When wurtzite ZnO with Cd on 8.33% of the cation sites ((0001) film at +1% biaxial strain, one quasi-random Zn44Cd4O48 cell) is calculated with r2SCAN meta-GGA (remark: not checked against measurements), the longitudinal bulk acoustic wave velocity along the c axis, open circuit is 6.04 km s⁻¹.
When Be/Ge co-substituted wurtzite GaN with cation-site fractions of 12.5% Be and 12.5% Ge (zero external stress, random alloy modelled by one Ga₃₆Be₆Ge₆N₄₈ SQS) is calculated with DFT-LDA (remark: not checked against measurements), the longitudinal bulk acoustic wave velocity along the c axis, open circuit is 8.23 km s⁻¹.
We ran r2SCAN meta-GGA on wurtzite ZnS with Mg on 33.3% of the cation sites (stress-free, one quasi-random Zn32Mg16S48 cell) (remark: not checked against measurements) and found that its longitudinal bulk acoustic wave velocity along the c axis, open circuit is 6.14 km s⁻¹.